Computed values

Q: What does LAK on r2SCAN geometries give for a Zn atom (neighbours O at 1.99, 2.00, 2.09, 2.11 and 2.11 Å; nearest metal Zn at 3.01 Å; 6.3 Å from the defect) at an O vacancy (charge +1; the missing O was bonded to 3 In and 1 Ga; nearest metals Ga at 2.2 Å, In at 2.3 Å, In at 2.4 Å, In at 2.8 Å and In at 3.0 Å) in amorphous InGaZnO4 with a low mass density of 5.53 g cm⁻³ (remark: a learned potential made the glass; this form is never the stable one in HSE06)?
A: The s contribution to the local spin moment in the PAW sphere is 0.002 electrons, the p-orbital spin population in the atom's PAW sphere is 0.003 electrons and the nd↑ − nd↓ in the atom's PAW sphere is 0.009 electrons.

Task: estimate the HSE06 on r2SCAN geometries result for an O atom (neighbours Ga at 1.90 Å (which has 4 O), Ga at 1.91 Å (3 O), Zn at 2.05 Å (4 O), Zn at 2.30 Å (5 O); 2.41 Å from the defect) at an O vacancy (charge +1; the missing O was bonded to 2 Ga and 1 Zn; nearest metals Ga at 1.6 Å, Ga at 1.8 Å, Zn at 2.5 Å, Ga at 3.0 Å and Zn at 3.3 Å) in gallium zinc oxide (amorphous, 1 Ga per 1 Zn) (remark: a learned potential made the glass; this form is never the stable one in HSE06).
Answer: s contribution to the local spin moment in the PAW sphere 0.009 electrons and p-orbital spin population in the atom's PAW sphere 0.047 electrons

Q: What does r2SCAN give for an O atom (neighbours Ga at 1.87 Å (which has 4 O), Ga at 1.94 Å (4 O), Ga at 2.22 Å (6 O); H at 1.86 Å; 1.86 Å from the defect) with the most spin in its sphere at interstitial H (charge 0; as H on metal; nearest metals Ga at 1.8 Å, Ga at 2.3 Å, Ga at 2.7 Å, Ga at 3.0 Å and Ga at 3.0 Å) in amorphous Ga2O3 (remark: a learned potential made the glass; this form is never the stable one in HSE06)?
A: The s contribution to the local spin moment in the PAW sphere is 0.012 electrons and the p-orbital spin population in the atom's PAW sphere is 0.311 electrons.